Computed values

Calculations on C4H12I4N2 (P-1) with HSE06+D3 yield a maximum first-shell C–neighbour separation r_max of 1.091 angstrom.
With rVV10, we obtain for C4H5F2NO2 (P2_1/c) (at 1.5 GPa) a CBM effective mass of 3.44 mₑ.
With r²SCAN+rVV10, we obtain for C4H15B11Br6Si (P-1) a formation enthalpy of -0.37 eV atom⁻¹.
With LDA, we obtain for selenium dioxide (SeO2) (Pmc2_1) a theoretical bandgap of 3.56 eV.
With PBEsol+DMFT, we obtain for CaTaNbIr3 (I4/mmm) a long-time d-shell moment in the paramagnet (maximum over sites) of 0.142 μ_B, an instantaneous d-shell moment (maximum over sites) of 1.714 μ_B and a quasi-particle mass in units of the bare band mass of 1.039.
Calculations on Cs2Cd2AsBi (P4mm) with HSE yield a volume of 35.5 Å³ per atom.
Calculations on CrO (P42/mmc) with PBEsol+DMFT (remark: not the ground state) yield a long-time d-shell moment in the paramagnet (maximum over sites) of 3.796 μ_B and an instantaneous d-shell moment (maximum over sites) of 3.874 μ_B.
With CHGNet 0.3.0+D3(BJ) (machine-learned potential), we obtain for InBiNb2O8 (I-4) (remark: without LO-TO splitting) a highest Γ-point phonon frequency of 796 cm^-1.
Calculations on HfS2O6 (P-3m1) with LDA yield a CBM effective mass of 0.84 mₑ.
With r²SCAN, we obtain for Ti5Se4 (I4/m) a volume of 18.2 Å³ per atom.
Calculations on ordered Hg0.2Mg0.8S (I-4) (+4.5% uniaxial strain along [110]) with r²SCAN yield a directionally averaged hole effective mass (harmonic mean) of 0.723 mₑ, a strain-induced change in total energy of 6.477 meV/atom and a uniaxial stress σ (positive in tension) of 2.077 GPa.
Calculations on PuGa (Pm-3m) with v2-sregTM yield a density of states N(E) averaged over approximately E_F ± 0.2 eV of 2.574 states/eV per atom, a ⟨v_F⟩ of 1.626 10⁵ m/s, a DOS spin polarization near E_F of 69.59 % and a maximum atom-resolved spin moment of 5.176 μ_B.
With GGA-PBEsol, we obtain for InGa3N3Sb (Cm) (+1.2% biaxial strain in the (001) plane) a theoretical bandgap of 0.00 eV.
Calculations on CrNi2Ga (P4/mmm) with MACE-MPA-0 (machine-learned potential) yield a volume of 12.4 Å³ per atom.
Calculations on Ca2CuInO3S (P4/nmm) with M06-SX yield a theoretical bandgap of 2.32 eV.
With mBJ, we obtain for monoclinic iron(III) niobate (P2/c) a maximum atom-resolved spin moment of 4.160 μ_B.
Calculations on ordered Co2Si0.5Ge0.5 (Pmn2_1) (on the lattice of Ru4SiGe) with TASK yield a magnetic moment per atom of 1.01 Bohr magnetons per atom.
Calculations on CoCu4In (F-43m) (+1.6% biaxial strain in the (001) plane) with SevenNet-0 (machine-learned potential) yield a strain-induced change in total energy of 2.165 meV/atom and a mean in-plane stress σ_∥ (positive = tensile) of 1.557 GPa.
Calculations on KrF3 (P2_1/c) (at 1.5 GPa) with MN15 yield a theoretical E_g^dir of 6.692 eV.
With HSE12s, we obtain for V2Ir (I4/mmm) a density of states N(E) averaged over approximately E_F ± 0.2 eV of 0.836 states/eV per atom and a ⟨v_F⟩ of 4.247 10⁵ m/s.
Calculations on NbSeSH (R3m) (-1.5% uniaxial strain along [11-20]) with rVV10 yield a volume of 16.2 Å³ per atom.
Calculations on A15 V3Ge (+1% uniaxial strain along [110]) with r²SCAN yield a density ρ of 7.032 g/cm3, an average nearest-neighbour interatomic distance of 2.431 angstrom, a smallest first-neighbour distance of germanium of 2.645 angstrom, a maximum first-shell Ge–neighbour separation r_max of 2.654 angstrom and an average transverse strain of -0.392 %.
With GGA-PBEsol, we obtain for LaPtGa2 (Cmmm) (-3% biaxial strain in the (010) plane) a density of states N(E) averaged over approximately E_F ± 0.2 eV of 0.559 states/eV per atom, a strain-induced change in total energy of 23.33 meV/atom and a mean in-plane stress σ_∥ (positive = tensile) of -5.998 GPa.
With r²SCAN+D3(BJ), we obtain for W2ReSSe5 (Cm) a density ρ of 9.078 g/cm3, an average nearest-neighbour interatomic distance of 2.461 angstrom, a unit-cell edge length a of 5.669 angstrom, a unit-cell edge length b of 9.769 angstrom, a c-axis lattice parameter of 6.727 angstrom and a conventional-cell β of 105.6 deg.
Calculations on Pt4Pd4Ga (I4/mmm) with AM05 yield a density of states N(E) averaged over approximately E_F ± 0.2 eV of 1.034 states/eV per atom.
With GGA-PBEsol, we obtain for MnNi7 (P-6m2) a volume of 10.6 Å³ per atom.
With HSE, we obtain for MgAl2PbO6 (R3) a CBM effective mass of 0.39 mₑ.
With HSE03, we obtain for Co2Ag2Ru (I4mm) a theoretical bandgap of 0.00 eV.
With GGA-PBEsol, we obtain for sodium disulfide (NaS) (Cmce) (remark: doubtful: it relaxed to a cell whose proportions differ from the given one's by over 8%) a theoretical bandgap of 1.74 eV.
Calculations on Rb2PbCl4 (C2/m) with N12 (remark: doubtful: it relaxed to a cell whose proportions differ from the given one's by over 8%) yield a volume of 34.2 Å³ per atom.
Calculations on BaBi2HfO6 (R3) (+2.25% shear strain between [0001] and [1-100]) with DD-r²SCANH yield a theoretical E_g^dir of 4.647 eV.
Calculations on Pb2CdSn2S5 (R3m) with GGA-PBEsol yield a volume of 23.7 Å³ per atom.